{"compound": "decomposition of chemisorbed or physisorbed CH₂NH₂ to surface-bound CHNH₂ and H on Al/Rh-terminated RhAl(110)", "method": "RPBE//rev-vdW-DF2", "activation barrier from the adsorbed reactant [eV]": 0.72}
{"compound": "Si(110), with one H on each top Si atom", "system": "etch step (*Si)(*SiH)2SiBr + HF(g) → (*Si)(*SiH)SiBrF + *SiH2 (HF breaking the Si-Si chain bond), 1.25 nm² cell", "method": "r²SCAN+rVV10", "change in the cell's outward dipole (at the transition state, from the surface before the step) [e Å]": -0.12, "Hirshfeld charge of the reacting F atom (at the transition state) [e]": -0.20, "Hirshfeld charge of the reacting H atom (at the transition state) [e]": 0.02, "change in the cell's outward dipole (with the products adsorbed, from the surface before the step) [e Å]": -0.09}
{"compound": "SiOCH model surface of methylated a-SiO₂ (2.8 Si-CH₃/nm², 1.4 OH/nm²)", "system": "bis(cyclopentadienyl)dimethylhafnium adsorbed, 1.45 nm² supercell, gas pressure 10 Pa", "method": "transition-state theory on r²SCAN+rVV10", "remark": "not checked against measurements; one patch of a glass that a learned potential made; the slab may have a lower form", "log10 of the equilibrium fractional coverage by the intact molecule, ignoring reactions (250 °C)": -7.8}
{"compound": "fluorinated (1̄11)-oriented slab of monoclinic ZrO₂ with 18.0 × 10¹⁴ fluorine atoms per cm²", "system": "top Zr atom (originally bonded to already come out onto the surface, 6.4 Å from its site, and has 6 F) carrying 3 hfac (the surface has 3 F fewer), rebuilt surface, 1.33 nm² simulation cell", "method": "r²SCAN+rVV10", "remark": "crowded by its periodic images; the surface has many rebuilt forms, and lower ones may exist; the surface is metastable, as it has a lower form", "Bader charge of the Zr atom [e]": 2.83, "total Bader charge of the ligands [e]": -2.01, "outward displacement of the Zr atom [Å]": -0.03, "length of the Zr atom's shortest bond to the surface [Å]": 2.11, "number of the Zr atom's remaining bonds to the surface": 3}
{"compound": "a 5-atom Ru cluster on Rh(111)", "system": "lowest form found, unreacted with the surface", "method": "RPBE", "remark": "the same calculation in r2SCAN+rVV10 missed its lab check", "binding energy per atom against isolated adatoms (positive if bound) [eV]": 0.80, "energy to detach one atom as an isolated adatom [eV]": 0.91, "energy per atom relative to the bulk metal [eV]": 1.20, "binding energy per atom against free atoms (positive if bound) [eV]": 4.78, "energy to split into adsorbed clusters of 3 and 2 atoms [eV]": 1.46}
{"compound": "gas-phase reaction Nb((CH3)3CN)(N(CH3)2)3 → Nb((CH3)3CN)(CH3NCH2)(N(CH3)2) + HN(CH3)2", "method": "ωB97M-V//PBE0-D3(BJ)", "remark": "not checked against measurements", "reaction enthalpy at 298 K [kJ/mol]": 227.3}
{"compound": "the reaction SiCH3* → CH3* + Si* on Si-terminated CoSi2(111) precovered with 16.1 Si per nm²", "system": "1.12 nm² cell", "method": "r²SCAN+rVV10//rev-vdW-DF2", "remark": "not checked against measurements", "reaction energy (each species adsorbed separately) [eV]": -0.32}
{"compound": "polar orthorhombic (Pca21) HfO2 with Al on 12.5% of the cation sites and compensating vacancies on 3.12% of the O sites, with the dopants filling adjacent cation planes in turn, normal to the polar phase's a axis", "system": "stress-free, Hf28Al4O62 cell, uniform polarization reversal through the tetragonal structure", "method": "PBEsol", "remark": "not checked against measurements; the tetragonal structure is distorted", "switching barrier [meV per formula unit]": 50.8, "energy of the reversed state relative to the start, with the dopants left in place [meV per formula unit]": 18.6, "spontaneous polarization (half the charge switched along c) [μC/cm²]": 36.6}
{"compound": "Cl₂ on Mo(110) precovered with 0.5 ML O in threefold hollow sites, (2×1) cell", "system": "coverage 0.89 per nm², reacted: split into 2 × Cl (on Mo), 1 Cl-Cl bond opened", "method": "r²SCAN+rVV10", "nonlocal dispersion term of the adsorption energy [eV]": -0.40}
{"compound": "decomposition of chemisorbed or physisorbed AlCl₄ to surface-bound AlCl₃ and Cl on Al/Ir-terminated IrAl(110)", "method": "r²SCAN+rVV10//rev-vdW-DF2", "remark": "this method puts whole depositions too far uphill", "reaction energy (each species adsorbed separately) [eV]": -0.54}
{"compound": "α-gallium mononitride", "system": "point defect Be_Ga, q = -1, without phonon-carrier scattering, orientational average", "method": "r²SCAN + T-matrix and Boltzmann transport", "remark": "this method missed its lab check on dopants that give free carriers; the defect's scattering is probably a little low", "threshold defect concentration (lowering the lattice thermal conductivity at 300 K by 10%) [cm⁻³]": 1.5e+19, "threshold defect concentration (lowering the lattice thermal conductivity at 300 K by 50%) [cm⁻³]": 2.6e+20}
{"compound": "tetragonal PPt₅Sn", "space_group": "No. 123", "system": "r2SCAN-relaxed structure", "method": "HSE06 + Boltzmann transport with a constant mean free path", "remark": "not checked against measurements; the lattice has imaginary phonons at 295 K in one or more functionals", "transverse orbital magnetoresistance Δρ/ρ (averaged over three axes, with field times mean free path at 100 T nm) [%]": 0.61, "transverse orbital magnetoresistance Δρ/ρ (averaged over three axes, with field times mean free path at 1000 T nm) [%]": 26, "longitudinal orbital magnetoresistance Δρ/ρ (averaged over three axes, with field times mean free path at 100 T nm) [%]": 0.34, "longitudinal orbital magnetoresistance Δρ/ρ (averaged over three axes, with field times mean free path at 1000 T nm) [%]": 13}
{"compound": "M-phase (P21/c) HfO₂ (1̄11) film with 5 layers of metal ions and vacuum on both sides", "system": "3 H₂O(ads) per side per cell, cell area 44 Å²", "method": "r²SCAN+rVV10", "remark": "not checked against measurements", "mean bond length of OH bound to 2 cations (at the surface) [Å]": 2.18, "mean Bader charge of OH bound to 2 cations (at the surface) [e]": -0.69, "mean bond length of H2O bound to 1 cation (at the surface) [Å]": 2.28, "mean Bader charge of H2O bound to 1 cation (at the surface) [e]": 0.00}
{"compound": "tetragonal GeSi₃", "space_group": "No. 115", "system": "point defect Cu_Si, ordered alloy, 2g site coordinated by 2 Si and 2 Ge, mean distance 2.38 Å", "method": "r²SCAN with HSE06 band edges", "remark": "less sure for a partly filled d or f shell; a charge may not be stable; this method missed its lab check", "transition level above valence band (-1/-2) [eV]": 0.88, "transition level below conduction band (-1/-2) [eV]": 0.04}
{"compound": "Al₂O₃ (amorphous)", "system": "one N2 molecule, min.-energy site, 1 cell, d(center–nearest atom) = 2.38 Å in pristine glass, min. contact d(N···Al) = 2.24 Å", "method": "r²SCAN on r²SCAN+rVV10 geometries", "remark": "not checked against measurements; a learned potential made the glass; for the intact gas, which may also react with the glass", "solution energy (from the free gas, negative if bound) [eV]": 0.90}
{"compound": "SiGe (F-43m) with C on 0.926% of the Ge sites (2.2×10²⁰ cm⁻³)", "system": "ordered alloy, periodic array of neutral dopants, at the undoped r2SCAN lattice, no spin-orbit coupling", "method": "LAK on r²SCAN geometries", "remark": "not checked against measurements", "energy of the conduction valley at L relative to the band edge (undoped host) [eV]": 0.451, "change on doping in the energy of the conduction valley at L relative to the band edge [eV]": -0.086}
{"compound": "gaseous CuO", "system": "name: copper monoxide", "method": "r²SCAN-D4//ωB97X-D3(BJ)", "remark": "not checked against measurements; lacks the spin-orbit correction", "vertical electron affinity [eV]": 1.61}
{"compound": "amorphous phase of In-Ga-Zn-O with 1:3:2 cation stoichiometry", "system": "O atom (bonded to 3 In and 1 Zn; 3.98 Å from the defect) at an O vacancy holding two H (charge 0; as two H on metals; the missing O was bonded to 1 In, 1 Ga and 2 Zn; nearest metals Zn at 1.7 Å, Ga at 1.9 Å, Zn at 2.3 Å, In at 2.4 Å and Zn at 3.5 Å)", "method": "r2SCAN", "remark": "such values missed their lab check; a learned potential made the glass", "quadrupole coupling C_Q of ¹⁷O [MHz]": 1.72, "field-gradient asymmetry η": 0.53}
{"compound": "clean (001) face of TiSi₂ in the C54 structure", "system": "C atom (bonded to 3 H and N; one of 4 alike) of intact adsorbed SiMe2(NMe2)2, areal coverage of 0.64 per square nanometer", "method": "r²SCAN ΔSCF on r²SCAN+rVV10 geometries", "remark": "its lab check passed, but had no case like this; the thin slab distorts; the surface is metastable, as it has a lower form", "core-level C 1s binding energy (from the Fermi level, calibrated to one measured line) [eV]": 286.31}
{"compound": "4H-carborundum", "system": "point defect Si_C, at the k site of C, total magnetic moment 1 μ_B for q = +1 and 0 μ_B for q = 0", "method": "HSE06", "remark": "such energies were too low in their lab check", "vertical emission energy if radiative (electron capture at charge +1) [eV]": 2.47, "vertical photoionization energy (hole release from charge +1) [eV]": 0.67}
{"compound": "NiSi2", "space_group": "Fm-3m", "method": "RPBE on rescaled r²SCAN geometries", "remark": "not checked against measurements", "bulk ballistic conductance per area at 300 K (along [1-10]) [×10¹⁵ S/m²]": 0.595}
{"compound": "octafluorocyclobutane adsorbed on Si0.5Ge0.5(100)-(2×1), with one Cl on each dimer atom", "system": "molecular adsorbate, areal density 0.82 nm⁻²", "method": "RPBE-D3//r²SCAN+rVV10", "remark": "not checked against measurements; one random arrangement of the alloy", "adsorption energy (negative if bound) [eV]": -0.13}
{"compound": "amorphous Ta₂O₅ (4.7 OH per nm²) with Ru(EtCp)2 chemisorbed at a surface O-H site as O-Ru(EtCp)* after loss of one ethylcyclopentadiene molecule", "system": "reaction Ru(EtCp)* + H2 → RuH* + EtCpH, in-plane cell area 1.27 nm²", "method": "optB88-vdW//r²SCAN+rVV10", "remark": "not checked against measurements; a lower path may exist; one patch of a glass that a learned potential made; the adsorbed molecule has a nearly broken bond; the saddle covers only part of the step; the slab has a lower form", "activation barrier (from the adsorbed state) [eV]": 1.27}
{"compound": "amorphous phase of In-Ga-Zn-O with 1:1:2 cation stoichiometry", "system": "Zn atom (bonded to 4 O; 3.80 Å from the defect) at an O vacancy (charge 0; the missing O was bonded to 1 In and 3 Zn; nearest metals In at 1.6 Å, Zn at 1.8 Å, Zn at 2.3 Å, Zn at 2.4 Å and Ga at 3.6 Å)", "method": "r2SCAN", "remark": "not checked against measurements; a learned potential made the glass; with the core hole its sign may differ", "initial-state Zn 1s binding-energy shift (relative to its element's mean in the defect-free film) [eV]": 0.08, "initial-state Zn 1s binding-energy shift (relative to the same atom without the defect) [eV]": 0.14}
{"compound": "clean TiN(100) surface", "system": "reaction [C2H6N]* + Ru(EtCp)(dmpd) → dmpd* + [C2H6N]Ru(EtCp)* (Ru(EtCp)(dmpd) = (2,4-dimethylpentadienyl)(ethylcyclopentadienyl)ruthenium) at a full inhibitor layer of bis(dimethylamino)dimethylsilane (bound by SiMe2(NMe2)2 → SiC4H12N* + C2H6N*; 1.1 per nm²), less one molecule per cell,, in-plane cell area 1.78 nm²", "method": "optB88-vdW//r²SCAN+rVV10", "remark": "not checked against measurements; a structure isn't fully relaxed; its electronic state is in doubt; other bonds change too", "reaction energy (from the separated reactants to the adsorbed products) [eV]": 0.41}
{"compound": "the gas-phase dissociation TiClBr2 → TiBr2 + Cl", "method": "CCSD(T)//ωB97X-D3(BJ)", "remark": "not checked against measurements", "bond dissociation energy at 0 K [eV]": 4.50}
{"compound": "the gas-phase reaction Hf(NMe2)3(NEt2) → Hf(NHEt)(NMe2)3 + C2H4", "method": "PBE0-D3(BJ)", "remark": "not checked against measurements", "reaction enthalpy at 298 K [kJ/mol]": 93.7, "reaction entropy at 298 K and 1 bar [J/(mol K)]": 178}
{"compound": "3-atom Ag cluster on Ru(0001), with a full layer of H in fcc hollows", "system": "non-reacted adsorption configuration", "method": "PBEsol", "remark": "the same calculation in r2SCAN+rVV10 missed its lab check", "energy of the heaped or upright form less the flat-lying form [eV]": 0.31}
{"compound": "bixbyite diindium trioxide", "space_group": "No. 206", "system": "N_O–Sn_In center, charge 0, on the In site with 6 O at 2.18 Å, atom: N with 1 Sn at 2.07 Å and 3 In at 2.12 to 2.19 Å, part of the defect", "method": "HSE06 ΔSCF on r²SCAN geometries", "remark": "such values missed their lab check", "core-level N 1s binding-energy shift (relative to N on O's site at charge -1) [eV]": 0.74}
{"compound": "InGaZnO₄ (amorphous, surface OH: 6.9 nm⁻²)", "system": "band of the Ga-O stretch of OH bonded to Ga (the higher in wavenumber of 2 such; one mode per cell), 1.2 nm² per periodic cell", "method": "PBEsol", "remark": "not checked against measurements; one small patch, and a learned potential made the glass; rough, from few k-points", "infrared intensity (per cell, summed over both in-plane directions) [km/mol]": 100}
{"compound": "gas-phase dissociative ionization e⁻ + Sn(OEt) → Sn⁺ + OEt + 2 e⁻", "method": "ωB97M-V//ωB97X-D3(BJ)", "remark": "not checked against measurements; a structure keeps a stray imaginary mode", "thermochemical threshold energy at 0 K [eV]": 10.11}
{"compound": "amorphous TiO₂ with 4.1 OH per 100 Å² of surface", "system": "reaction O-H* + MoO2Cl2 → O-MoO2Cl* + HCl at a full inhibitor layer of aniline (bound by aniline + OH* → C6H6N* + H2O; 2.7 per nm²), in-plane cell area 1.46 nm²", "method": "HSE06-D3(BJ)//r²SCAN+rVV10", "remark": "not checked against measurements; one patch of a glass that a learned potential made", "transition-state energy (relative to the separated reactants) [eV]": -1.26, "activation barrier (from the adsorbed state) [eV]": 0.32, "shift of the transition-state energy by the inhibitor (inhibited less uninhibited surface, each at its best site) [eV]": -0.19, "reaction energy (from the separated reactants to the adsorbed products) [eV]": -1.40, "reaction energy (from the separated reactants to the separated products) [eV]": -0.86}